Simulation summary

With HISS+SOC, we obtain for the (100) face of tetragonal Ca1 N1 Rh1 Si1 (P4/nmm) (d<sub>slab</sub> = 3.9 Å) an E<sub>vac</sub> − E<sub>CBM</sub> of 3.23 eV.
With HISS+SOC, we obtain for a 2D sheet of monoclinic Bi1 Sb1 Se2 Te1 (P2<sub>1</sub>/m) (2-layer slab) an E<sub>vac</sub> − E<sub>CBM</sub> of 5.19 eV.
Calculations on the (010) face of monoclinic Ag2 Ge1 S3 (Cc) (d<sub>slab</sub> = 12.1 Å) with r²SCAN+D3(BJ)-ATM yield an E<sub>vac</sub> − E<sub>CBM</sub> of 4.58 eV.
With DFT (PBEsol), we obtain for the (001) face of orthorhombic lanthanum yttrium oxide (d<sub>slab</sub> = 11.7 Å) an E<sub>vac</sub> − E<sub>CBM</sub> of 1.78 eV.
Calculations on the (010) surface of Ca2ZnNAs (P21/m) (3.8 Å film) with DFT (PBEsol) yield an E<sub>vac</sub> − E<sub>CBM</sub> of 2.31 eV.
With r2SCAN meta-GGA, we obtain for the (10-11) face of rhombohedral Br3 Ge1 In1 (R-3) (d<sub>slab</sub> = 12.2 Å) an E<sub>vac</sub> − E<sub>CBM</sub> of 3.37 eV.
With DFT (PBEsol), we obtain for the (001) surface of monoclinic CMnO3 (P2/c, no. 13) (t_film = 11.6 Å) (remark: not the ground state) an E<sub>vac</sub> − E<sub>CBM</sub> of 3.41 eV.
With PBEsol+D3, we obtain for a substitutional S impurity at the Se site (S<sub>Se</sub>) (3-fold site) in a sheet of arsenic(III) selenide (As<sub>2</sub>Se<sub>3</sub>) (1-in-27 replacement) an E<sub>vac</sub> − E<sub>CBM</sub> of 4.74 eV.